First-principles data

Formula & Space group & Functional & Remark & Result \\
\hline
TaW4SiB2 & I4/mcm & r2SCAN & - & share of sunlight that a flat surface absorbs 36 %; plasmonic quality −ε1/ε2 at 633 nm 0.20; reflectance at 633 nm 54 %; transmittance of daylight through a film 10 nm thick 30 %; contrast of the reflectance between polarisations at 633 nm 14 points; ratio of the second-greatest to the greatest of the three principal plasma energies 0.96 \\
ZrTi3C2F4 & Pm & r2SCAN+rVV10 & - & density 4.80 g/cm³; energy above competing phases 71 meV/atom; cohesive energy 6.40 eV/atom; states at Fermi level 0.36 per eV per atom \\
Cs4ThO4 & P42/nmc & r2SCAN & - & density 5.60 g/cm³; energy above competing phases 75 meV/atom; cohesive energy 4.34 eV/atom \\
Na2Zn3SiAs4 & Pm & r2SCAN & - & calculated band gap 0.00 eV \\
lithium beryllium germanide LiBeGe & P-6m2, no. 187 & PBEsol & - & net moment 0.00 μB/atom \\
Ca2ZnGa2 & Cmcm & r2SCAN+rVV10 & - & density 4.18 g/cm³; energy above competing phases 26 meV/atom; cohesive energy 2.91 eV/atom; states at Fermi level 0.36 per eV per atom \\
intermetallic Li$_{3}$Ni$_{4}$Zn$_{2}$Al & R3m, no. 160 & the learned potential PET-OMATPES, at its own relaxed structure and not DFT's & - & volume, as a learned potential alone relaxes it 11.65 Å³ per atom; formation energy, as a learned potential alone relaxes it -0.236 eV per atom; energy above rivals, as a learned potential alone relaxes it 37 meV per atom \\
barium manganese cadmium antimonide Ba$_{2}$MnCd$_{3}$Sb$_{4}$ & P3m1, no. 156 & r2SCAN+rVV10 & or more & electron mass in the heaviest direction 50 mₑ \\